Calculated properties

Q: What does TASK on r2SCAN geometries give for SiGe (F-43m) at a substitutional Be doping level of 7.3×10²⁰ cm⁻³ (Si-site dopant fraction x = 3.12%) (long-range-ordered alloy, regularly spaced neutral dopants, constrained to the pristine r2SCAN cell, no SO coupling) (remark: the same calculation in HSE06 missed its lab check)?
A: The computed host band gap change from the same number of free holes alone (jellium countercharge, no dopant atoms) is 0.035 eV, the Drude effective mass of the pure host with as many valence-band holes on a homogeneous negative background is 0.323 m₀ and the unscreened ħω_p (undoped host, same hole concentration in jellium) is 2.50 eV.

Task: estimate the DD-RSH-CAM result for interstitial F in Bi3SbTe6 (R-3m) (an ordered alloy) (remark: a lower state may be missing; a charge may not be stable; a further charge may be stable; this method missed its lab check).
Answer: highest stable charge state 1 e and lower limit of the stable charge states -1 e

Task: estimate the rev-vdW-DF2 result for the band of the N-C stretch of CH3 bonded to N (one mode per cell) at the reacting site after the step NMe2* → NMe* + CH3* (earlier: NMe2 is adsorbed alone) on bare Mo(110) (1.1 nm² cell) (remark: not checked against measurements; the product may have lower forms).
Answer: IIR per cell (E ⊥ surface) 13 km/mol

Task: estimate the HSE06 ΔSCF on r2SCAN geometries result for the vacancy-Cd pair (VP–CdGa) in zincblende gallium(III) phosphide (F4̄3m, #216) (charge -2, atom: P with 3 Ga at 2.32 to 2.33 Å and 1 Cd at 2.59 Å, 2.6 Å from the defect) (remark: such values missed their lab check, which had only other elements; one k-point can split like atoms by about 0.3 eV).
Answer: P 2p binding energy shift with respect to the pristine bulk -1.05 eV

Task: estimate the transition-state theory with Eckart tunneling on ωB97M-V//ωB97X-D3(BJ) result for the gas-phase proton-transfer reaction SiH₃OCH₃ + H₂ → SiH₄ + CH₃OH (remark: this method missed its lab check on rates).
Answer: log10 of the bimolecular rate constant in cm³/(molecule·s) at 100 °C (high-pressure limit) -41.4, log10 of the bimolecular rate constant in cm³/(molecule·s) at 200 °C (high-pressure limit) -35.3, log10 of the bimolecular rate constant in cm³/(molecule·s) at 300 °C (high-pressure limit) -31.2 and log10 of the bimolecular rate constant in cm³/(molecule·s) at 400 °C (high-pressure limit) -28.3

Task: estimate the PBEsol ΔSCF on r2SCAN+rVV10 geometries result for a C atom (in C5H15N2O3Sn; bonded to 3 H and N; one of 4 alike) of the adsorbed product of the step O-SnMe(NMe2)2* + O3 → O-Sn(NMe2)2(OOOMe)* (earlier: SnMe(NMe2)3 binds at O-H and loses NMe2 as HNMe2) on hydroxylated α-cristobalite SiO₂(101) (single silanols, 4.9 OH/nm²) (surface coverage 0.61 nm⁻²) (remark: its lab check passed, but had no case like this; the product may have lower forms).
Answer: C 1s binding energy (referenced to the vacuum level of the adsorbate-free surface, calibrated to one measured line) 291.36 eV

Task: estimate the HSE06 on r2SCAN geometries result for an H atom (neighbours Zn at 1.68 Å (which has 4 O), Ga at 1.73 Å (3 O), In at 2.30 Å (5 O); nearest O at 2.40 and 2.41 Å) at an O vacancy holding one H (charge -1; as H on metal; the missing O was bonded to 1 In, 1 Ga and 1 Zn; nearest metals Ga at 1.5 Å, In at 1.9 Å, Zn at 2.4 Å, Ga at 3.4 Å and Ga at 3.6 Å) in amorphous mixed oxide of indium, gallium and zinc in the atomic proportions 2:1:1 (remark: such values missed their lab check, which had only other elements; a learned potential made the glass; it may ionize in a larger cell; metals trap two of the electrons, and in HSE06 such forms are almost never as stable as charge +1).
Answer: C_Q (e²qQ/h) of ²H 0.072 MHz and ηQ 0.34

Task: estimate the HSE06 on r2SCAN geometries result for an O atom (bonded to 3 In and 1 Ga at 1.82 to 2.39 Å) in amorphous mixed oxide of indium, gallium and zinc in the atomic proportions 3:1:1 (undefected host, quenched structure no. 8) (remark: such values missed their lab check; a learned potential made the glass).
Answer: ¹⁷O quadrupolar coupling constant C_Q -2.44 MHz

Q: What does HSE06 on r2SCAN+rVV10 geometries give for monoclinic (P21/c) ZrO2 with Y on 6.25% of the cation sites and W on 3.12% of the cation sites (stress-free, one quasi-random Zr29Y2WO64 cell) (remark: not checked against measurements)?
A: The computed band gap Eg (counting any defect levels) is 3.95 eV.

Task: estimate the r2SCAN+rVV10//rev-vdW-DF2 result for the reaction Rh(CH2CHCH2)(CO)2* → Rh(CO)2* + CH2CHCH2* on Si-terminated MnP-type RhSi(011) (axes b < a < c) precovered with 3.8 CH2CHCH2 per nm² (supercell area of 1.58 nm²) (remark: the same calculation in rev-vdW-DF2 missed its lab check on clean surfaces' barriers; the layer has a lower arrangement that the search missed; the saddle has no imaginary mode on a rigid slab; the surface itself rearranges; any barrier to entering the layer is left out).
Answer: energy of the activated complex relative to the reactant in the gas phase -1.61 eV

Q: What does harmonic transition-state theory on r2SCAN+rVV10//rev-vdW-DF2 give for the reaction CH3CH2I* → CH3CHI* + H* on Ir(111) precovered with 4.8 I per nm² (1.03 nm² cell) (remark: the same calculation in rev-vdW-DF2 missed its lab check on clean surfaces' barriers)?
A: The log10 of the forward rate coefficient in s⁻¹ at 200 °C is 3.0, the log10 of the forward rate coefficient in s⁻¹ at 300 °C is 4.6, the log10 of the forward rate coefficient in s⁻¹ at 400 °C is 5.7 and the log10(reaction probability per collision from the gas) at 300 °C, site blocking by the layer ignored is -5.9.

Task: estimate the rev-vdW-DF2 result for the Ru(CO)₅ adsorbate on the Al termination of RuAl(100) with an existing CH₃ adlayer (6.2 CH₃ nm⁻²) (supercell area of 1.61 nm²).
Answer: nearest surface Al distance from adsorbate Ru 2.73 Å, nearest surface Ru distance from adsorbate C 2.08 Å, nearest surface Al distance from adsorbate C 2.18 Å, nearest surface Al distance from adsorbate O 1.82 Å, longest intra-adsorbate Ru-C bond length 2.12 Å and longest intra-adsorbate C-O bond length 1.44 Å

Q: What does HSE06 give for Li on Al's site next to Ti on Al's site in wurtzite AlN (P63mc) (charge 0, spin 1/2, about Cs symmetry, nucleus: Al with 4 N at 1.87 to 1.91 Å, 1.89 Å from the atom with the most spin, mean of 2 alike) (remark: the isotropic part lacks core polarization)?
A: The aluminum-27 A-tensor principal value closest to zero is -25.0 MHz, the intermediate-magnitude principal value of the ²⁷Al hyperfine tensor is -27.5 MHz and the aluminum-27 A-tensor principal value with the largest magnitude is -28.4 MHz.

Task: estimate the r²SCAN result for Ti substituting for Si at the (114)[1-10] symmetric tilt grain boundary in C11b MoSi2 (one solute atom per 0.81 nm²) (remark: not checked against measurements; the host has moments that may be an artifact; the fracture surfaces are metastable).
Answer: solute-induced change in the work of separation per solute atom in the Rice-Wang model, lowest-energy site on either fracture surface (negative = embrittling) 0.39 eV, ΔW_sep per unit area with the solute on its preferred fracture surface, at the most stable site 0.08 J/m² and surface segregation energy from a substitutional site in bulk MoSi₂, solute at its most stable site on either fracture surface (negative if bound) -1.10 eV

Task: estimate the RPBE//r2SCAN+rVV10 result for a neutral Cd atom on In's site in adsorbate-free InP(110) (1.47 nm² supercell) (remark: r2SCAN+rVV10 missed its lab check).
Answer: segregation energy from the sixth atomic layer to the top atomic layer, negative if favourable -0.18 eV, total-energy difference E_2nd layer − E_6th layer 0.01 eV, subsurface segregation energy from layer 6 to layer 3, negative if favored 0.01 eV and energy of the atom in the fourth layer relative to the sixth layer 0.00 eV

Task: estimate the HSE06 on r2SCAN geometries result for the nearest metal to an H on metal at interstitial H (charge -1) in amorphous In-Ga-Zn oxide (In:Ga:Zn = 2:1:2) (remark: such values missed their lab check, which had only other elements; a learned potential made the glass; some sites aren't minima in HSE06; some sites include a lasting rearrangement of the glass; most sites probably have a lower form).
Answer: mean magnitude of the ¹¹⁵In quadrupolar coupling constant C_Q over 7 sites where that atom is In 223 MHz, ¹¹⁵In nuclear quadrupole coupling constant C_Q (absolute value, minimum over 7 indium sites) 124 MHz, magnitude of the ¹¹⁵In NQCC C_Q, highest of 7 In-occupied sites 350 MHz, 1σ spread in the magnitude of C_Q(¹¹⁵In) across 7 In sites 77 MHz, ¹¹⁵In NQCC magnitude abs(C_Q), averaged over the 3 sites where it is bonded to 4 O and 1 H 236 MHz and ¹¹⁵In NQCC magnitude abs(C_Q), averaged over the 3 sites where it is bonded to 5 O and 1 H 230 MHz